Computed values

[r²SCAN+rVV10 with HSE06 band edges] rhombohedral NaTmS2(10-11)/orthorhombic BaSi2O5(100) interface, coincidence cell 2 (remark: 4f levels left out): valence band offset ΔEv (positive if lower in BaSi2O5) = 1.59 eV, conduction band offset ΔEc (positive if lower in BaSi2O5) = -1.93 eV